Computed values

Within r2SCAN, Ba2 La1 O6 Te1 (I4/m) is found to have a volume of 16.7 Å³/atom.
Within r2SCAN, Nb3 O24 P6 Y1 (R3) is found to have a shear modulus of 37.8 GPa, a Young's modulus of 92.8 GPa, a Poisson ratio of 0.23, a density of 3.13 g/cm³, a hydrostatic bulk modulus of 53.9 GPa and a universal anisotropy index of 1.3.
Within r2SCAN+U shifted to the HSE06 gap, Am1 Ca1 Cr1 O4 (P-1) is found to have an onset of direct absorption at 1 per μm of 3.01 eV, a calculated onset above band gap of 0.00 eV, an onset of direct absorption at 10 per μm of 3.10 eV, a direct absorption at 589 nm of 0.00 per μm and an efficiency of an ideal solar cell 0.5 μm thick by direct absorption of 4.4 %.
Co1 Cr2 Ir9 (P4/mmm) was studied in r2SCAN, where its nearest neighbours (Co–Ir) equals 2.68 Å, its nearest neighbours (Cr–Ir) equals 2.68 Å and its nearest neighbours (Ir–Ir) equals 2.68 Å.
Within r2SCAN, CeCu6O8Br (Fm-3m) is found to have a field gradient Vzz (Cu) of -6.29 ×10²¹ V/m², a field gradient's asymmetry (Cu) of 0.03, a quadrupole coupling size (Cu) of 33.4 MHz, a highest NQR line (Cu) of 16.7 MHz, a field gradient Vzz (O) of -9.59 ×10²¹ V/m² and a field gradient's asymmetry (O) of 0.14.
Ba1 O8 Te1 V2 (C2/m) was studied in r2SCAN, where its calculated least direct gap with spin-orbit coupling equals 2.10 eV.
B4 Ca1 Ru1 (Pbam) was studied in r2SCAN, where its energy of formation equals -0.44 eV/atom.
CsSr2Cl5 (Immm) was studied in r2SCAN+rVV10, where its electron density of states mass equals 0.78 m_e, its effective density of conduction states at 300 K equals 1.7e+19 per cm³, its distance to the next conduction band equals 0.61 eV, its hole mass equals 12 m_e, its hole density of states mass equals 11 m_e and its effective density of valence states at 300 K equals 9.4e+20 per cm³.
Al1 Ru3 Y3 (Cmcm) was studied in r2SCAN, where its nearest neighbours (Ru–Ru) equals 2.47 Å, its nearest neighbours (Ru–Al) equals 2.59 Å and its nearest neighbours (Y–Ru) equals 2.93 Å.
Bi3AsTe6 (R3m) was studied in r2SCAN+rVV10, where its gap slope with pressure equals -99.2 meV/GPa, its calculated gap slope with log volume equals 2.77 eV, its calculated least direct gap slope with log volume equals 2.77 eV and its hydrostatic bulk modulus equals 28.0 GPa.
Au4 Sc1 (I4/m) was studied in r2SCAN, where its states at Fermi level with spin-orbit coupling equals 0.28 per eV per atom.
Within HSE06, BaMgZnS3 (Cmcm) is found to have a calculated least direct gap of 3.40 eV and a calculated band gap with spin-orbit coupling of 3.15 eV.
ordered Cs0.2K0.8I (Immm) was studied in r2SCAN+rVV10, where its hole mass (along a) equals 2.5 m_e, its hole mass (along b) equals 2.6 m_e and its hole mass (along c) equals 3.1 m_e.
Within r2SCAN, Au1 Co1 Zr2 (Amm2) is found to have a states at the Fermi level per eV per atom of its element (Zr 4d) of 0.48, a states at the Fermi level per eV per atom of its element (Co 3d) of 0.17 and a states at the Fermi level per eV per atom of its element (Au 5d) of 0.047.
Ir1 Pd3 Pt4 (I4/mmm) was studied in r2SCAN, where its reflectance (450 nm) equals 72 %, its reflectance (550 nm) equals 76 %, its reflectance (633 nm) equals 78 % and its reflectance (650 nm) equals 78 %.
Within r2SCAN, Mo1 Nb1 Rh1 Ti1 (P4mm) is found to have an electrons per atom (filled shells, Rh 4d) of 8.3 and a band centre from the Fermi level (filled shells, Rh 4d) of -3.28 eV.
Sr2Ca3Zn4 (P21/c) was studied in r2SCAN, where its mean Bader basin volume (Sr) equals 24.3 Å³, its mean Bader basin volume (Ca) equals 17.7 Å³ and its mean Bader basin volume (Zn) equals 42.6 Å³.
Within HSE06, F6 Pt1 Rh1 (C2) is found to have a calculated least direct gap of 2.41 eV.
Within r2SCAN, Co4 Ge12 In1 Yb7 (P4/m) is found to have a states at the Fermi level of 0.80 per eV per atom.
Al3 Cr1 Ge2 Hf3 (P-62m) was studied in r2SCAN, where its mean Bader basin volume (Hf) equals 15.6 Å³, its mean Bader basin volume (Cr) equals 21.7 Å³, its mean Bader basin volume (Al) equals 11.0 Å³ and its mean Bader basin volume (Ge) equals 25.4 Å³.
Cu3 Ga1 Sr1 (Imma) was studied in r2SCAN, where its nearest neighbours (Cu–Ga) equals 2.43 Å, its nearest neighbours (Cu–Cu) equals 2.44 Å and its nearest neighbours (Sr–Cu) equals 3.13 Å.
Within r2SCAN, Cr2 Na2 S6 U1 (C2/m) is found to have an electron density of states mass of 1.4 m_e, an effective density of conduction states at 300 K of 4.3e+19 per cm³, a distance to the next conduction band of its spin of 0.48 eV, a distance to the conduction bottom of the other spin of 0.90 eV, a hole mass of 3.8 m_e and a hole density of states mass of 3.5 m_e.
Within r2SCAN, Ce1 F6 K1 Rb1 (P-31c) is found to have an energy of formation of -3.57 eV/atom.
Within r2SCAN, Zn4Se3S (R3m) is found to have a bulk modulus of 68 GPa.